BaMgO2 (P4/mmm) was studied in r2SCAN, where its bulk modulus equals 93 GPa.
Within r2SCAN, DyPdSn (#62) is found to have a shear modulus of elasticity of 41 GPa and a tensile modulus of 109 GPa.
NbVO5(100) surface (#62) was studied in r2SCAN, where its surface energy γ equals 0.47 J/m2.
WPt(101) surface (#123) was studied in r2SCAN, where its surface energy γ equals 2.40 J/m2.
Within r2SCAN, LiNb2Te4 (#156) is found to have a ΔHf of -0.63 eV atom⁻¹.
HfTi2O6 (#60) was studied in r2SCAN+rVV10, where its bulk modulus equals 204 GPa.
Within r2SCAN, Hf2Ta2SiC3 (#160) (non-spin-polarized) is found to have a theoretical density of 12.30 g cm⁻³, an atomization energy per atom of 7.76 eV atom⁻¹ and a total density of states (TDOS) at EF of 0.401 per eV per atom.
Within r2SCANh, BaPtTeO6 (#149) is found to have a magnetic moment per atom of 0.00 μB/atom.
Within r2SCAN, the (001) surface of Ni3Pt4Ga (I4/mmm) is found to have a surface energy γ of 1.95 J/m2.
F at an interstitial site (F_i) in arsenopyrite-type IrN2 was studied in r2SCAN (remark: may include the filling of a band), where its single-atom fluorine binding energy in the host equals -3.88 eV.
Within PBEsol, V2Al5Ge5(010) surface (#63) is found to have a surface energy γ of 1.22 J/m2.
Within r2SCAN, Ta6Nb3Ru(31-1) surface (#11) is found to have a surface energy γ of 2.52 J/m2.
Li2Mg2Cu (#166) was studied in r2SCAN, where its shear modulus of elasticity equals 23 GPa and its tensile modulus equals 58 GPa.
ZrZn3(110) surface (#221) was studied in r2SCAN, where its electron work function equals 4.03 eV.
Within r2SCAN, Ba7In2Se6F8 (#12) is found to have a bulk modulus of 42 GPa.
Within r2SCAN, YHfSn (#139) is found to have a weighted surface energy γ̄ (Wulff shape) of 1.08 J/m2, a flatness of the minimum-surface-energy crystal shape of 1.57, a Wulff shape elongation of 1 and a 5 nm particle formation energy of -0.352 eV atom⁻¹.
Cd3BeSe4 (#215) was studied in HSE06, where its calculated minimum direct band gap equals 2.12 eV and its calculated Eg^SOC equals 1.98 eV.
Within the study of adsorption in HSE06 (starting from r2SCAN's structures), TiNbGa(11-20) surface (#194) is found to have an E_ads(Cl) from HSE06 of -2.783 eV.
Mg5In3 (#69) was studied in r2SCAN+rVV10, where its theoretical density equals 4.34 g cm⁻³, its E_hull (compound itself excluded from the hull) equals 9 meV per atom, its atomization energy per atom equals 2.25 eV atom⁻¹ and its total density of states (TDOS) at EF equals 0.35 per eV per atom.
Within r2SCAN, BaPdSi(100) surface (#198) is found to have a surface energy γ of 0.97 J/m2.
Within r2SCAN, against HSE06's band edges, the O self-interstitial (O_i) in La3Al5O12 (#230) is found to have a donor ionization energy ΔED from the conduction band edge of 4.47 eV, an acceptor transition level relative to the valence band maximum of 2.77 eV and a trap depth of the deepest defect level, relative to the nearest band edge of 2.44 eV.
NaBa3O (#38) was studied in r2SCAN (remark: the magnetic order is undecided), where its magnetic moment per atom equals 0.13 μB/atom.
Within r2SCAN, Sr6MnO8 (#225) is found to have a shear modulus of elasticity of 60 GPa and a tensile modulus of 149 GPa.
Within HSE06, CaMg7V8O16 (#2) is found to have a magnetic moment per atom of 0.00 μB/atom.